Calculated properties

crystal & case & method & remark & result \\
\hline
transition structure for the gas-phase conversion of NH3 and SiH(NH2)3 into H2 and Si(NH2)4 & singlet path; second reactant: a molecular model of a hydride on nitride; surface modeled: silicon nitride & ωB97X-D3(BJ) & - & imaginary-mode wavenumber (magnitude) 1288 cm^-1; H–Si bond length (additional bond between the reactants) 1.96 Å; H–Si Mayer BO (additional inter-reactant bond) 0.17; sum of Hirshfeld charges on the atoms of the first reactant 0.15 e \\
the transition state of the gas-phase protolysis TaCl5 + HN(CH3)2 → Ta(N(CH3)2)Cl4 + HCl & singlet path & ωB97X-D3(BJ) & - & imaginary-mode wavenumber (magnitude) 407 cm^-1; sum of Hirshfeld charges on the atoms of the first reactant -0.07 e \\
TS(MoO2F2 + H2O → MoO(OH)2F2, gas-phase addition) & singlet PES & ωB97X-D3(BJ) & - & imaginary-mode wavenumber (magnitude) 1476 cm^-1; sum of Hirshfeld charges on the atoms of the first reactant -0.02 e \\
transition state of the gas-phase silylation Mo(CH2CHCH2)Cp(CO)2 + Si2H6 → Mo(SiH3)Cp(CO)2 + SiH3CH2CHCH2 & singlet PES & ωB97X-D3(BJ) & - & imaginary-mode wavenumber (magnitude) 363 cm^-1; sum of Hirshfeld charges on the atoms of the first reactant 0.03 e \\
abstraction saddle point of the gas-phase reaction TiBr4 + CH3 → TiBr3 + CH3Br & doublet reaction channel & ωB97X-D3(BJ) & - & imaginary-mode wavenumber (magnitude) 561 cm^-1; Ti–C bond length (additional bond between the reactants) 4.09 Å; Ti–C Mayer BO (additional inter-reactant bond) 0.15; sum of Hirshfeld charges on the atoms of the first reactant -0.08 e; net spin population (α − β) on the first reactant moiety 0.34 \\
IrF6 + HCOOH → Ir(HCOO)F5 + HF TS (protolysis, gas phase) & quartet path & ωB97X-D3(BJ) & - & imaginary-mode wavenumber (magnitude) 152 cm^-1; sum of Hirshfeld charges on the atoms of the first reactant -0.36 e; net spin population (α − β) on the first reactant moiety 1.99 \\
transition state of the gas-phase oxidative addition WCp2 + H2O → WHCp2(OH) & singlet PES & ωB97X-D3(BJ) & - & imaginary-mode wavenumber (magnitude) 1338 cm^-1; sum of Hirshfeld charges on the atoms of the first reactant 0.08 e \\
gas-phase TS connecting the reactants NH3 and cyclo[CH2SiH2CH2SiH2] with the product CH3SiH2CH2SiH2NH2 & singlet path; second reactant: a molecular model of a carbosilane ring of two Si; surface modeled: a low-k organosilicate & ωB97X-D3(BJ) & - & imaginary-mode wavenumber (magnitude) 414 cm^-1; sum of Hirshfeld charges on the atoms of the first reactant 0.32 e \\
transition state of the gas-phase reaction MoO2Br2 + SiCl(OSiH3)3 → MoO(OSi(OSiH3)3)Br2Cl & singlet path; second reactant: a molecular model of a chloride; surface modeled: silica & ωB97X-D3(BJ) & another of the model's groups binds in the highest saddle, which may lie too low & imaginary-mode wavenumber (magnitude) 87 cm^-1; Mo–H bond length (additional bond between the reactants) 2.53 Å; Mo–H Mayer BO (additional inter-reactant bond) 0.13; sum of Hirshfeld charges on the atoms of the first reactant 0.03 e \\
gas-phase TS connecting the reactants HfI4 and cyclo[CH2SiH2CH2SiH2] with the product Hf(CH2SiH2CH2SiH2I)I3 & singlet path; second reactant: a molecular model of a carbosilane ring of two Si; surface modeled: a low-k organosilicate & ωB97X-D3(BJ) & another of the model's groups binds in the highest saddle, which may lie too low & imaginary-mode wavenumber (magnitude) 155 cm^-1; Hf–Si bond length (additional bond between the reactants) 2.82 Å; Hf–Si Mayer BO (additional inter-reactant bond) 0.31; Hf–H bond length (additional bond between the reactants) 2.14 Å; Hf–H Mayer BO (additional inter-reactant bond) 0.23; sum of Hirshfeld charges on the atoms of the first reactant -0.08 e \\
the transition state of the gas-phase ligand exchange Rh(hfac)(CO)2 + AlH3 → RhH(CO)2 + AlH2(hfac) & singlet path, step 2 of 2; hfac: hexafluoroacetylacetonate & ωB97X-D3(BJ) & - & imaginary-mode wavenumber (magnitude) 76 cm^-1; Rh–Al bond length (additional bond between the reactants) 2.78 Å; Rh–Al Mayer BO (additional inter-reactant bond) 0.28; sum of Hirshfeld charges on the atoms of the first reactant 0.10 e \\
the transition state of the gas-phase silylation TiCpCl3 + Si2H6 → Ti(SiH3)CpCl2 + SiH3Cl & singlet path & ωB97X-D3(BJ) & - & imaginary-mode wavenumber (magnitude) 333 cm^-1; Ti–Si bond length (additional bond between the reactants) 2.93 Å; Ti–Si Mayer BO (additional inter-reactant bond) 0.25; sum of Hirshfeld charges on the atoms of the first reactant 0.04 e \\